a-InGaZnO4, Zn atom (bonded to 4 O; 2.80 Å from the defect) at an O vacancy holding one H (charge +1; as H on metal; the missing O was bonded to 1 In and 3 Zn; nearest metals Zn at 1.9 Å, Zn at 2.0 Å, In at 2.0 Å, Zn at 2.8 Å and Zn at 3.3 Å) / HSE06 on r2SCAN geometries (remark: such values missed their lab check; a learned potential made the glass; includes a lasting rearrangement of the glass) / electric quadrupole interaction constant C_Q(⁶⁷Zn) -17.2 MHz